Simulation summary

DFT-LDA gives KCo2Mg9 in P6/mmm a formation energy per atom of 0.20 eV atom⁻¹.

PET-OMat-S (machine-learned potential) predicts that Pt2P in Fm-3m has a formation energy per atom of -0.25 eV atom⁻¹.

SCAN predicts that AuSe2NbO7 in Cmcm (remark: doubtful: it includes the strain energy of another functional's geometry) has a formation energy per atom of -1.32 eV atom⁻¹.

DFT-LDA gives NbTi3Si4 in Pmmm (remark: doubtful: it includes the strain energy of another functional's geometry) a formation energy per atom of -0.58 eV atom⁻¹.

MS2 predicts that MoSi2-type Au2Al has a formation energy per atom of -0.37 eV atom⁻¹. As measured, Au2Al (γ) has a formation enthalpy of -104.7 kJ/mol.

DFT-LDA gives HfZrTiN3 in P-3m1 (P-3m1 order with 33% unlike pairs) (remark: doubtful: it includes the strain energy of another functional's geometry) a formation energy per atom of -2.16 eV atom⁻¹.

PET-OMAD-S (machine-learned potential) predicts that NbWMo2Ge8 in Pmmm has a formation energy per atom of -0.22 eV atom⁻¹.

SevenNet-l3i5+D3(BJ) (machine-learned potential) predicts that LiBiO2 in R-3m has a formation energy per atom of -1.42 eV atom⁻¹.